First-principles data

formula  symmetry  system  method  remark  result
Mo  Im$\bar{3}$m  Rh substituting for Mo at the (112) coherent twin boundary  RPBE on r2SCAN geometries  not checked against measurements  segregation energy at the site closest to the fault plane (negative = bound) -0.476 eV; ΔE$_{seg}$ (most favorable site near the fault, negative = segregation favored) -0.528 eV
SiC  P6$_{3}$mc  substitutional N on the C site at the (4,4) quadruple Shockley stacking fault on the (0001) plane, 4H polytype, Zhdanov symbol read towards the Si-terminated face, charge state q = +1  HSE06 on r2SCAN geometries (VASP)  not checked against measurements; uncertain by about 0.01 eV from the potential step across the fault  segregation energy (on the site nearest the fault plane, negative if bound, from the bulk's hexagonal site, from the side of the polar fault on which the guest's energy is lower) 0.125 eV; segregation energy (on the lowest site near the fault, negative if bound, from the bulk's hexagonal site, from the side of the polar fault on which the guest's energy is lower) 0.090 eV
AlN  P6$_{3}$mc  Sb replacing Al at the I$_{1}$ fault, (0001) plane,, q = 0  PBEsol on r2SCAN geometries  not checked against measurements; a lower structure may be missing  segregation energy at the site closest to the fault plane (negative = bound) -0.268 eV
ZnO  P6$_{3}$mc  Ca substituting for Zn at a prismatic stacking fault (PSF) on (11$\bar{2}$0), R = 1/2[1$\bar{1}$01], q = 0  PBEsol on r2SCAN geometries  not checked against measurements  segregation energy at the site closest to the fault plane (negative = bound) -0.122 eV
HfN  Fm$\bar{3}$m  Ru substituting for Hf at the cation-centred (111) coherent twin boundary  r²SCAN  not checked against measurements; the reference site may not be converged; a lower structure may be missing  segregation energy at the site closest to the fault plane (negative = bound) 0.093 eV; change in fault energy per 1% of sites, estimated for a dilute random solid solution 20.1 mJ/m²
ZnS  F-43m  I on S's site at the intrinsic stacking fault on (111), charge +1  r²SCAN  not checked against measurements  dopant segregation energy at the site closest to the fault plane, taken from the side of the polar fault with the lower dopant energy, negative values meaning segregation is favored -0.001 eV; minimum segregation energy over sites near the planar fault, for the side of the polar fault on which the defect has the lower energy, negative if bound to the fault -0.016 eV
Ru  P63/mmc  Y on Ru's site at the top of the slip by 1/3[-12-10] on (10-10)  r²SCAN  not checked against measurements; the reference site may not be converged  segregation energy at the site closest to the fault plane (negative = bound) -1.395 eV
GaAs  F-43m  As on Ga's site at the intrinsic stacking fault on (111), charge 0  r2SCAN (VASP)  not checked against measurements  segregation energy at the site closest to the fault plane (negative = bound) -0.180 eV; change in the fault energy per 1% of sites (of the Ga sites, estimated for a dilute random solution) -3.3 mJ/m²
InP  F-43m  Si on In's site at the coherent twin boundary on (111), a rotation twin, charge +1  r2SCAN (VASP)  not checked against measurements; uncertain by about 0.005 eV from the potential step across the fault  dopant segregation energy at the site closest to the fault plane, taken from the side of the polar fault with the lower dopant energy, negative values meaning segregation is favored 0.037 eV; minimum segregation energy over sites near the planar fault, for the side of the polar fault on which the defect has the lower energy, negative if bound to the fault -0.010 eV
ZnTe  F-43m  Co on Zn's site at the intrinsic stacking fault on (111), charge 0  PBEsol on r2SCAN geometries  not checked against measurements  segregation energy at the site closest to the fault plane (negative = bound) 0.039 eV; ΔE$_{seg}$ (most favorable site near the fault, negative = segregation favored) 0.010 eV
Al$_{3}$Sc  Pm$\bar{3}$m  Cu replacing Al at an intrinsic superlattice stacking fault with (111) fault plane, R = 1/3[$\bar{1}$$\bar{1}$2]  r²SCAN  not checked against measurements  segregation energy at the site closest to the fault plane (negative = bound) -0.166 eV; change in fault energy per 1% of sites, estimated for a dilute random solid solution -4.7 mJ/m²
AlAs  F$\bar{4}$3m  substitutional Ga on the Al site at the (111) intrinsic stacking fault, q = 0  r²SCAN  not checked against measurements  segregation energy at the site closest to the fault plane (negative = bound) 0.009 eV; ΔE$_{seg}$ (most favorable site near the fault, negative = segregation favored) 0.002 eV; change in fault energy per 1% of sites, estimated for a dilute random solid solution 0.2 mJ/m²
W  Im$\bar{3}$m  W-site Li at the energy barrier top for 1/2[1$\bar{1}$1] shear on (110)  PBEsol on r2SCAN geometries  not checked against measurements; the reference site may not be converged  segregation energy at the site closest to the fault plane (negative = bound) -0.482 eV
Cu  Fm$\bar{3}$m  Cu-site Ge at the energy barrier top for 1/2[1$\bar{1}$0] shear on (110)  r²SCAN  not checked against measurements  segregation energy at the site closest to the fault plane (negative = bound) -0.223 eV
Rh  Fm$\bar{3}$m  Rh-site Zn at the energy barrier top for 1/6[11$\bar{2}$] shear on (111)  RPBE on r2SCAN geometries  not checked against measurements  segregation energy at the site closest to the fault plane (negative = bound) -0.107 eV
GaN  P6$_{3}$mc  Be replacing Ga at the I$_{1}$ fault, (0001) plane,, q = -1  PBEsol on r2SCAN geometries  not checked against measurements  dopant segregation energy at the site closest to the fault plane, taken from the side of the polar fault with the lower dopant energy, negative values meaning segregation is favored 0.077 eV; minimum segregation energy over sites near the planar fault, for the side of the polar fault on which the defect has the lower energy, negative if bound to the fault 0.003 eV
Ge  Fd$\bar{3}$m  V substituting for Ge at the (111) coherent twin boundary, q = +1  PBEsol on rescaled r2SCAN geometries (VASP)  not checked against measurements; the charge may not stay on the guest  segregation energy at the site closest to the fault plane (negative = bound) 0.013 eV; ΔE$_{seg}$ (most favorable site near the fault, negative = segregation favored) -0.017 eV
C  Fd$\bar{3}$m  S substituting for C at the (111) coherent twin boundary, q = 0  r²SCAN  not checked against measurements  segregation energy at the site closest to the fault plane (negative = bound) -0.406 eV; change in fault energy per 1% of sites, estimated for a dilute random solid solution 15.2 mJ/m²
C in place of one N atom 2.4 Å below the N-terminated ε-TaN(10-11) surface  -  -  r2SCAN+rVV10 on rescaled rev-vdW-DF2 geometries  the same calculation in rev-vdW-DF2 missed its lab check on pure metals; reference state: run without spin, though it may be magnetic  segregation energy ΔE$_{seg}$ referenced to a like site 4.8 Å beneath the surface (negative values favour this site) -0.10 eV
Si  P63/mmc  Pb on Si's site at the I3 (T2) stacking fault on (0001), charge 0  PBEsol on rescaled r2SCAN geometries (VASP)  not checked against measurements  segregation energy at the site closest to the fault plane (negative = bound) 0.003 eV
BP  F$\bar{4}$3m  H in an interstitial site at the coherent twin boundary with (111) twin plane, ortho-twin, in the +1 charge state  HSE06 on r2SCAN geometries  not checked against measurements  minimum segregation energy over sites in the planar fault, for the side of the polar fault on which the defect has the lower energy, negative if bound to the fault -0.058 eV
GaP  F$\bar{4}$3m  Mn substituting for Ga at the (110) antiphase boundary, after a lateral shift from the ideal structure, charge state -1  PBEsol on rescaled r2SCAN geometries (VASP)  not checked against measurements; the reference site may not be converged  segregation energy at the site closest to the fault plane (negative = bound) 0.377 eV; ΔE$_{seg}$ (most favorable site near the fault, negative = segregation favored) -0.113 eV
CdTe  F$\bar{4}$3m  helium interstitial at an intrinsic-type stacking fault with (111) fault plane, q = 0  PBEsol on r2SCAN geometries  not checked against measurements  ΔE$_{seg}$, most favourable site in the fault, negative values favouring segregation -0.082 eV
RuAl  Pm$\bar{3}$m  Ru vacancy at the (110) antiphase boundary, shift vector 1/2[1$\bar{1}$1], laterally offset from the ideal fault structure  RPBE on r2SCAN geometries  not checked against measurements  segregation energy at the site closest to the fault plane (negative = bound) 0.449 eV; ΔE$_{seg}$ (most favorable site near the fault, negative = segregation favored) -0.021 eV
S_Si in IrSi(011) (Si-terminated, top-plane site)  -  lattice constants ordered b < a < c  r2SCAN+rVV10 on rescaled rev-vdW-DF2 geometries  the same calculation in rev-vdW-DF2 missed its lab check on pure metals; reference state: a whole plane shifted sideways, so it may depend on the slab's size  segregation energy ΔE$_{seg}$ referenced to a like site 4.5 Å beneath the surface (negative values favour this site) -1.64 eV
Ru incorporated at one Si lattice site in the surface plane of CoSi(100) with mixed Co–Si termination  -  -  r2SCAN+rVV10 on rescaled rev-vdW-DF2 geometries  the same calculation in rev-vdW-DF2 missed its lab check on pure metals; the slab may have a lower magnetic state  segregation energy ΔE$_{seg}$ referenced to a like site 4.4 Å beneath the surface (negative values favour this site) -0.61 eV
InN  P6$_{3}$mc  Sb replacing N at the I$_{1}$ fault, (0001) plane,, q = 0  HSE06 on r2SCAN geometries  not checked against measurements  segregation energy at the site closest to the fault plane (negative = bound) -0.126 eV
Br_Sc in ScSi(010) (Sc termination, depth 2.6 Å)  -  axes c < a < b, Br relaxes off the site  BEEF-vdW on rescaled rev-vdW-DF2 geometries  the same calculation in rev-vdW-DF2 missed its lab check on pure metals; run without spin, though it may be magnetic; reference state: run without spin, though it may be magnetic; reference state: metastable, as a structure with a displaced host atom lies lower  segregation energy ΔE$_{seg}$ referenced to a like site 4.8 Å beneath the surface (negative values favour this site) 0.04 eV
GaSb  F-43m  Sc on Ga's site at the coherent twin boundary on (111), a rotation twin, charge 0  r²SCAN  not checked against measurements  segregation energy at the site closest to the fault plane (negative = bound) -0.064 eV; change in fault energy per 1% of sites, estimated for a dilute random solid solution -1.0 mJ/m²
O_Al in NiAl(100) (Al-terminated, top-plane site)  -  relaxed O position: off-site  r2SCAN+rVV10 on rescaled rev-vdW-DF2 geometries  the same calculation in rev-vdW-DF2 missed its lab check on pure metals; metastable, as the impurity lies over 1 eV lower away from the site  segregation energy ΔE$_{seg}$ referenced to a like site 5.7 Å beneath the surface (negative values favour this site) -2.66 eV
Ni in place of one Si atom 3.1 Å below the Ni-terminated δ-Ni2Si(100) surface  -  lattice constants ordered b < a < c  RPBE on rescaled rev-vdW-DF2 geometries  the same calculation in rev-vdW-DF2 missed its lab check on pure metals  segregation energy ΔE$_{seg}$ referenced to a like site 3.5 Å beneath the surface (negative values favour this site) 0.25 eV
Ta  Im$\bar{3}$m  Zr substituting for Ta at the (112) coherent twin boundary, after a lateral shift from the ideal structure  RPBE on r2SCAN geometries  not checked against measurements  segregation energy at the site closest to the fault plane (negative = bound) -0.115 eV